Computed values

Compound; Symmetry; System; Functional; Remark; Result
Cu7Ru; Fm-3m; -; DFT (r2SCAN); -; density of states within about 0.4 eV of the Fermi level 0.675 states/eV per atom
Sr3In2O4Te2; R-3m; -; rVV10; -; density of states within about 0.4 eV of the Fermi level 0.255 states/eV per atom
Rh6PdCu; C2/m; biaxially strained by +0.75% in the (001) plane; DFT (r2SCAN); -; "density of states within about 0.4 eV of the Fermi level 1.310 states/eV per atom; energy relative to the unstrained cell 1.972 meV/atom; mean in-plane stress, positive in tension 3.003 GPa"
Hf4NbCrN6; Amm2; -; hybrid DFT (HSE06); -; "density of states within about 0.4 eV of the Fermi level 0.195 states/eV per atom; spin polarisation near the Fermi level 5.38 %; largest spin moment on one atom 3.089 μB"
Pb3MgHg2Te6; Cmmm; -; DFT (r2SCAN); -; density of states within about 0.4 eV of the Fermi level 0.273 states/eV per atom
SnMoSeTe3; P-6m2; -; MS-PBEl; -; density of states within about 0.4 eV of the Fermi level 0.310 states/eV per atom
AgSnBi; P-43m; -; DFT (PBEsol); -; density of states within about 0.4 eV of the Fermi level 0.505 states/eV per atom
Au8Zn2In; C2/m; -; DFT-LDA; -; density of states within about 0.4 eV of the Fermi level 0.279 states/eV per atom
Zn2SbTi3O8; R-3m; -; rev-vdW-DF2; -; density of states within about 0.4 eV of the Fermi level 0.366 states/eV per atom
GdLa3O; P4/mmm; -; LDA (VWN); -; "density of states within about 0.4 eV of the Fermi level 1.403 states/eV per atom; largest spin moment on one atom 7.114 μB"
VPt3Se4Te4; P3m1; ISPIN = 1; HSE06+D3(BJ); -; density of states within about 0.4 eV of the Fermi level 0.323 states/eV per atom
Hg4SeS; R-3m; on the lattice of In4SeS; DFT (r2SCAN); doubtful: this method may have relaxed the cell to another structure than the given one; density of states within about 0.4 eV of the Fermi level 0.309 states/eV per atom
copper zinc tin sulphide; Aem2; -; DFT (r2SCAN); -; "density of states within about 0.4 eV of the Fermi level 0.210 states/eV per atom; energy relative to the I-42m order 82.42 meV/atom"
Ta4Pd4AgAu3; C2; -; DFT (PBEsol); -; density of states within about 0.4 eV of the Fermi level 0.474 states/eV per atom
Pt2NiAgCo8; P2/m; +1% uniaxial strain along [010]; DFT (PBEsol); -; "density of states within about 0.4 eV of the Fermi level 1.091 states/eV per atom; spin polarisation near the Fermi level -64.38 %; largest spin moment on one atom 1.770 μB; energy relative to the unstrained cell 0.508 meV/atom; uniaxial stress, positive in tension 1.316 GPa"
Hf2NbFe4Ge4; Immm; FM; DFT (r2SCAN); -; "density of states within about 0.4 eV of the Fermi level 0.554 states/eV per atom; spin polarisation near the Fermi level -34.48 %; largest spin moment on one atom 2.232 μB"